formula & space group & case & theory & remark & theoretical band-gap energy [eV] & measured \\
\hline
CuK4RbAs2 & R-3m & - & rSCAN & - & 1.03 & - \\
HfTiZr4Si4 & P4/m & -2% biaxial strain in the (001) plane & HSE03 & - & 0.00 & - \\
cinnabar CdTe & - & [11-20], [1-100] shear strain component = +4.5% & AM05 & doubtful: the gap is so narrow that the bands may be crossed or inverted & 0.14 & unstrained CdTe (zinc blende, F-43m): band gap = 1.5 eV \\
YRbSe2 & R-3m & - & HSE06 & - & 2.78 & - \\
NbMo2SiC4 & P3m1 & P3m1 order with 30% unlike pairs & HSE06 & - & 0.00 & - \\
Sn2SeTe & - & sheet, -1% biaxial strain in its plane & evGW0@r2SCAN & - & 1.46 & - \\
Sn5PbSe6 & C2/m & - & LDA & - & 0.00 & - \\
CuV2 & Fmmm & +2.4% (001) biaxial strain & HSE06 & - & 0.00 & - \\